Computed values

Q: What does r²SCAN+D3(BJ) give for InAlO3 in R32?
A: The ΔE_f is -2.5 eV per atom.

Q: What does DFT (PBE) give for Ge1 Si1 Ti1 in F222?
A: The D(E) averaged from about 0.2 eV below to about 0.2 eV above E_F is 0.374 states/eV per atom.